## 2H-moly disulfide, (Hᵢ–O_S) defect complex, 2H polytype, at the measured lattice, charge 0, Cs symmetry, local vibrational mode: the 2nd highest of 4, a bend or wag of H across its bond to O
r²SCAN results
deuterium isotopic shift Δν in the harmonic approximation (D substituted for the defect H): -187.7 cm-1
ratio of harmonic wavenumbers before and after replacing the H atom in the defect with deuterium: 1.306
isotopic shift in harmonic frequency when the defect's ¹⁶O is replaced by ¹⁸O: -5.6 cm-1

## amorphous Ga-Zn oxide (Ga:Zn = 5:1), Ga atom (with a share of the trapped electrons; neighbours O at 1.84, 1.94 and 2.00 Å; nearest metal Ga at 2.46 Å; 1.52 Å from the defect) at an O vacancy (charge 0; the missing O was bonded to 3 Ga; nearest metals Ga at 1.5 Å, Ga at 1.6 Å, Ga at 2.1 Å, Ga at 3.6 Å and Ga at 3.7 Å)
HSE06 on r2SCAN geometries results
remark: such values missed their lab check; a learned potential made the glass
⁷¹Ga C_Q: -38.4 MHz
electric field gradient asymmetry parameter: 0.48

## gaseous Sb(SiMe3)Cl2, name: dichloro(trimethylsilyl)antimony
ωB97X-D3(BJ) results
Hirshfeld partial charge on antimony: 0.29 e
Hirshfeld charge of the Si(CH3)3 ligand: 0.09 e
net charge on each Cl atom from Hirshfeld population analysis: -0.19 e

## subsurface interstitial P under the ferromagnetic Ni(100) surface, 1.8 P atoms/nm², most stable site 2.15 to 4.3 Å deep
BEEF-vdW on rescaled rev-vdW-DF2 geometries results
remark: the same calculation in rev-vdW-DF2 missed its lab check on pure metals
P absorption energy E_abs referenced to gas-phase PH₃ − 3/2 H₂ (negative values are exothermic): 1.00 eV
relative energy (on-surface phosphorus taken as zero): 3.19 eV

## ferroelectric orthorhombic hafnium(IV) oxide, (Mg_Hf–C_O) defect complex, charge +2, at a 3-fold site of O, C1 symmetry, local vibrational mode: the 3rd highest of 3
r²SCAN results
remark: its lab check passed, but had no case like this; may lie within the host's longitudinal optical band
harmonic vibrational wavenumber: 804 cm-1
harmonic frequency with ¹³C substituted for ¹²C at the defect C atom: 799 cm-1

## InGaZnO₄ glass, reaction Zn-O + H2 → Zn-H + H-O of one molecule with one Zn-O bond, at one 1.97 Å bond picked for a low transition state, with the attacked Zn bonded to 4 O, and the leaving O to 2 Zn and 2 In at angles of 84°, 113° and 166° to the bond
PBE0-D3(BJ) on r2SCAN+rVV10 geometries results
remark: not checked against measurements; a learned potential made the glass; the search is unsure in glasses with a metal
reactant complex energy with respect to the isolated molecule and the empty glass: 0.13 eV

## bare cubic TaN(100), distorted, surface Ta atom (bonded to 5 N, and to O of the adsorbate; 0.4 Å below the adsorbate-free surface's top heavy atom; one of 2 alike) beside intact adsorbed O3, coverage 0.65 per nm²
RPBE ΔSCF on r2SCAN+rVV10 geometries results
remark: its lab check passed, but had no case like this; the thin slab distorts; the surface is metastable, as it has a lower form; the slab is probably too thin, so it may be 0.4 eV off; its calibration, in a metal, may not carry over; at best metastable, as a reacted form is lower
E_B(Ta 4f7/2) (E_F = 0, calibrated to one experimental line): 23.82 eV

## amorphous GaZnO_x (Ga/Zn = 1/1), Ga atom (with a share of the trapped electrons; neighbours O at 1.85, 1.88 and 2.09 Å; nearest metal Ga at 2.52 Å; 1.67 Å from the defect) at an O vacancy holding one H (charge -1; as H on metal; the missing O was bonded to 2 Ga and 1 Zn; nearest metals Ga at 1.2 Å, Ga at 1.7 Å, Zn at 2.7 Å, Ga at 3.5 Å and Zn at 3.6 Å)
r2SCAN ΔSCF results
remark: not checked against measurements; a learned potential made the glass; metals trap two of the electrons; without the cell's charged background, about 0.2 eV higher per unit of positive charge
E_B(Ga 2p) − ⟨E_B(Ga 2p, defect-free film)⟩: 0.01 eV

## the gas-phase ligand exchange SiF4 + AlI3 → SiF3I + AlFI2
ωB97X-D3(BJ) results
d(Si–I) of the new bond in the first product: 2.37 angstrom
Mayer's bond order for the new silicon-iodine bond in the first-listed product: 1.26
Hirshfeld charge of Si in the first product: 0.53 e
Al-F distance (new bond, second product): 1.64 angstrom
Mayer bond index for the Al-F bond formed in the second product: 1.14
q(Al) (Hirshfeld, second product): 0.50 e

## the gas-phase oxidative addition Ru(chd)(CO)2 + PH3 → RuH(PH2)(chd)(CO)2, chd: 1,3-cyclohexadiene
ωB97X-D3(BJ) results
singlet TS entropy with respect to the isolated reactants (step 2 of 2, 298 K, 1 bar): -162.6 J/(mol K)
ZPE(TS) − ΣZPE(separated reactants) for step 2 of 2 on the singlet path: 4.9 kJ/mol

## V2N (space group P-31m), interstitial O, another low site, O next to 6 V and 1 N, host N displaced off the lattice sites, 1.89 Å from the nearest ideal V site
RPBE on rescaled r2SCAN geometries results
remark: not checked against measurements
ΔE without ZPE vs. the lowest-energy r2SCAN site (O next to 6 V and 2 N): 0.00 eV

## α-cristobalite SiO2(101) with 4.9 single silanols per nm², band of the O-H stretch of hydrogen-bonded OH bonded to Si (one mode per cell) at the reacting site after the step O-HfI3* + NH3 → O-HfI2(NH2)* + HI (earlier: HfI4 binds at O-H and loses I as HI), 1.6 nm² cell
GGA-PBEsol results
remark: not checked against measurements; another conformer than in r2SCAN+rVV10; the product may have lower forms
out-of-plane IR intensity per cell: 420 km/mol

## individual Hf atom on the (100) surface of Mo
transition-state theory on r2SCAN+rVV10 with PBEsol's prefactor results
remark: this method missed its lab check on barriers; probably depends on the cell's size; the slab's magnetism may be an artefact
site-to-site jump frequency per path along the easiest direction at 25 °C: 0.0036 s⁻¹
site-to-site jump frequency per path along the easiest direction at 100 °C: 3.4 s⁻¹
site-to-site jump frequency per path along the easiest direction at 250 °C: 8300 s⁻¹
site-to-site jump frequency per path along the easiest direction at 400 °C: 630000 s⁻¹

## Nb in place of one Ti atom 0.8 Å below the Si/Ti-terminated TiSi(210) surface, axes b < c < a
r2SCAN+rVV10 on rescaled rev-vdW-DF2 geometries results
remark: the same calculation in rev-vdW-DF2 missed its lab check on pure metals
substitution energy of Nb for Ti relative to bulk Nb and bulk Ti: 0.15 eV
E_seg (vs. equivalent site 5.1 Å deep, negative when this site is preferred): -0.07 eV

## HfZrO4 (space group Pc), C on O's site next to Y on Hf's site, polar orthorhombic phase, Hf and Zr in alternate (001) planes, charge +1, on the O site with 2 Zr at 2.04 to 2.16 Å and 1 Hf at 2.13 Å, atom: Zr with 6 O at 2.03 to 2.28 Å and 1 C at 2.12 Å, 2.1 Å from the defect
r2SCAN ΔSCF results
remark: such values missed their lab check, which had only other elements
change in zirconium 3d binding energy from its perfect-crystal value: -0.99 eV
initial-state contribution to the Zr 3d core-level shift relative to the perfect crystal: -0.78 eV
ΔE_B(Zr 3d) due to final-state effects (vs. the pristine host): -0.21 eV

## oxygen vacancy with incorporated hydrogen near the interface between amorphous ZrO₂ and the amorphous Al₂O₃ beneath it, 0.6 Å into the amorphous ZrO2 from interface 1
HSE results
remark: one site in one model; the glass itself may hold the carrier; this method missed its lab check
trap energy E_T − E_V for the 0/-1 transition, with respect to the a-ZrO₂ valence band: 4.73 eV

## gas-phase oxygen atom transfer reaction IrH(PF₃)₃ + N₂O → IrH(O)(PF₃)₃ + N₂
PW6B95-D3(BJ)//ωB97X-D3(BJ) results
remark: the same calculation in ωB97M-V missed its lab check on activation energies; strong spin-orbit coupling is left out; a far lower saddle may exist
ΔH‡(298 K) relative to separated reactants on the singlet surface: 162.8 kJ/mol

## amorphous InGaO_x (In/Ga = 1/5), O atom (bonded to 3 Ga; 2.74 Å from the defect) at interstitial H (charge -1; as a hydroxyl; nearest metals Ga at 2.5 Å, In at 2.7 Å, Ga at 2.7 Å, Ga at 2.9 Å and Ga at 2.9 Å)
r²SCAN results
remark: such values missed their lab check; a learned potential made the glass; metals trap two of the electrons, and in HSE06 such forms are almost never as stable as charge +1
¹⁷O C_Q: 5.61 MHz
electric field gradient asymmetry parameter: 0.10

## HBr/H-diamond(111) adsorption system (one H per top C atom), coverage 1.14 per nm², intact
HSE06-D3//r2SCAN+rVV10 results
remark: not checked against measurements
adsorption energy E_ads (negative = exothermic): -0.19 eV

## shorted metal-ferroelectric-metal structure of Pca2_1 Hf₀.₅Zr₀.₅O₂(001) with O-terminated RuO₂(100) as top and bottom electrodes, 8 cation planes thick, ordered alloy, rutile RuO2 strained to fit the film, abrupt single-domain model, polarization counted from cubic fluorite, with 1/2 O removed and 1/2 N added for each outermost cation at its top interface, polarized toward the top interface, planes counted from the interface that the polarization points away from
r2SCAN+rVV10 results
remark: not checked against measurements; an electrode reconstructed; the film became distorted at an interface
PDOS of cation plane 1 at the Fermi level: 0.055 per eV per cation
PDOS of cation plane 2 at the Fermi level: 0.0029 per eV per cation
PDOS of cation plane 3 at the Fermi level: 0.00041 per eV per cation
PDOS of cation plane 4 at the Fermi level: 3e-05 per eV per cation
PDOS of cation plane 5 at the Fermi level: 1.7e-05 per eV per cation
PDOS of cation plane 6 at the Fermi level: 0.00015 per eV per cation

## reaction Ir(hfac)(CO)₂* → Ir(hfac)(CO)* + CO* on Ir(211) precovered with 2.2 B per nm², 1.82 nm² cell, hfac: hexafluoroacetylacetonate
rev-vdW-DF2 results
remark: this method missed its lab check on clean surfaces' barriers
forward barrier E_a,fwd, referenced to the adsorbed reactant: 0.22 eV
TS energy vs. gas-phase reactant: -3.12 eV

## reaction N₂* → 2 N* on Al-terminated NiAl(100)
rev-vdW-DF2 results
length of the breaking N-N bond at the TS: 2.09 angstrom
magnitude of the TS imaginary frequency with the slab atoms held fixed: 380 cm-1
q_ads(TS), net Bader charge: -3.30 e
E_ZPE(TS) − E_ZPE(IS): -0.04 eV

## the reaction Ru(chd)(CO)3* → Ru(chd)(CO)2* + CO* on Al-terminated RuAl(100) precovered with 14.9 Al per nm², 1.61 nm² cell, chd: 1,3-cyclohexadiene
RPBE//rev-vdW-DF2 results
remark: the surface itself rearranges; the saddle has no imaginary mode on a rigid slab; the layer is metastable; the reactant is unbound in this method, so this means little
forward barrier E_a,fwd, referenced to the adsorbed reactant: 0.71 eV

## ZB indium monophosphide, (N_P–Be_In) defect complex, charge +2, Cs symmetry, local vibrational mode: the 3rd highest of 9 found about its light atoms, an asymmetric P-Be-P stretch
RPBE at r2SCAN's lattice results
ω_harm (64-site cell, 1 k-point): 591 cm-1

## cubic indium aluminum arsenide In₃AlAs₄ (space group P-43m, cubic), Au_Al defect, an ordered alloy
r2SCAN+rVV10 with HSE06 band edges results
remark: spin-orbit coupling matters here, and is left out; less sure for a partly filled d or f shell; a charge may not be stable
ε(-2/-1) − E_v: 0.84 eV
E_c − ε(-2/-1): 0.19 eV

## Zr atom inserted into amorphous Ta₄N, relaxed from the largest voids, mean over sites
r²SCAN results
remark: not checked against measurements; a learned potential made the glass
solution energy relative to bulk Zr: 0.31 eV

## C on O's site near the interface of amorphous Al2O3 on bixbyite In2O3(001), 0.4 Å into the amorphous Al2O3 from interface 1
TASK results
remark: one site in one model; the defect moves or rebonds away from this site; includes a wider rearrangement of the stack; the same calculation in HSE06 missed its lab check
+6/+4 ionization level above the VBM of bixbyite In₂O₃: 0.87 eV

## excess hydrogen atom in a-Ta₅₀Si₂₀N₃₀, in one cell, at the most stable site, with nearby atoms Ta 1.91, Ta 1.97, Ta 2.00, Ta 2.05 Å away, without zero-point energy
PBEsol on rescaled r2SCAN geometries results
remark: not checked against measurements; a learned potential made the glass
E_sol (most stable site, per atom, vs. H₂ gas): -0.32 eV

## Al at the Cu(111)/α-Al₂O₃(0001) coincidence interface with O-terminated α-Al₂O₃, one solute atom per 0.72 nm², matched at 13:4 surface cells, rotated by 13.9°, Al2O3 strained by -4.2% and -4.2%
r²SCAN results
remark: not checked against measurements; an idealized interface, with no sites tried inside the Al2O3; a lower, rearranged form isn't counted; it has slipped into the other material's first layer; the host has moments that may be an artifact
lowest segregation energy, referenced to a substitutional site in bulk Cu (negative values favour segregation): -5.19 eV

## aqueous [Pb(HSO4)(H2O)5]⁺, roughly octahedral, singlet, ligand bound by 1 sulfuryl O, protonated at sulfuryl O; ligand, in any protonation state: sulfate
B3LYP-D4/C-PCM with no outer waters results
Pb–O(sulfuryl) bond length: 2.588 angstrom
r_min(Pb–O_water): 2.541 angstrom
maximum Pb–O distance to coordinated water: 2.873 angstrom

## bare α-Al₂O₃ (0001) substrate, surface Al atom (bonded to 3 O, and to F of the adsorbate; 0.5 Å above the adsorbate-free surface's top heavy atom) beside the adsorbed product of the step WF5* → WF4* + F* (earlier: WF6 dissociates at its bond to F), coverage 0.73 per nm²
r2SCAN ΔSCF on r2SCAN+rVV10 geometries results
remark: its lab check passed, but had no case like this; the product may have lower forms
Al 2p3/2 chemical shift referenced to the substrate's own Al 2p3/2 line: -1.06 eV
initial-state contribution to the Al 2p3/2 core-level shift relative to the substrate peak: -1.72 eV
Al 2p3/2 XPS shift due to final-state effects, measured from the substrate's own peak: 0.66 eV

## V_O near the orthorhombic Hf₀.₅Zr₀.₅O₂(100)/amorphous Al₂O₃ interface, 0.1 Å into the orthorhombic Hf0.5Zr0.5O2 from interface 2, at a site bonded to 1 Al + 1 Hf + 1 Zr
r²SCAN results
remark: one site in one model; the same calculation in HSE06 missed its lab check
trap level E_t(+2/0) referenced to E_V of orthorhombic Hf₀.₅Zr₀.₅O₂: 3.50 eV